First-principles data

formula	space group	case	experiment	theory	remark	result
RuNiAl4	R-3m	-	-	GGA-PBE	-	DOS within ~0.2 eV of E_F 0.547 states/eV per atom
Ce2CoO4	I4/mmm	-	-	GGA-PBE	-	formation energy from the elements -2.56 eV per atom
B1 AlN	-	-	AlN (P63mc): shear modulus 131 GPa; AlN (hexagonal, P63mc): Young's modulus 308 GPa (ceramic)	GGA-PBEsol	-	arithmetic mean of the Voigt and Reuss shear moduli 227.6 GPa; Hill Young's modulus E_H 530.8 GPa; C11 458.9 GPa; C12 167.8 GPa; C44 307.2 GPa
ordered AlP0.2As0.8	R3m	-	-	PET-MAD-S 1.6 (machine-learned potential)	-	C44 36.25 GPa; VRH Poisson's ratio 0.254; empirically predicted hardness H_V 6.203 GPa; longitudinal wave velocity of the polycrystalline aggregate 6.015 km/s; polycrystalline shear wave velocity 3.452 km/s; elastic-constant Debye temperature T_D 404.8 K
ordered Ge1.5Si1.5N4	Pm	under biaxial strain of +1% in the (010) plane	-	PBE+D3	doubtful	harmonic mean of the directional hole effective masses 1.179 mₑ
CaCuSnO4	I4mm	-	-	PBE+D3(BJ)	-	volume 12.1 A^3/atom
Ga2MnS4	-	2D slab	-	GGA-PBE	-	DOS within ~0.2 eV of E_F 0.284 states/eV per atom; spin polarization near E_F 15.56 %; largest local magnetic moment (spin contribution) 3.883 μ_B
Cs2Ni3P2Br2	Fmm2	at 2 GPa	-	GGA-PBEsol	-	a-axis lattice constant 6.021 Å; b 13.46 Å; lattice constant c 10.45 Å; crystal density 5.203 g/cm³; mean distance to the closest neighbouring atom 2.500 Å; mean Br-site bond distance (CN = 3) 2.422 Å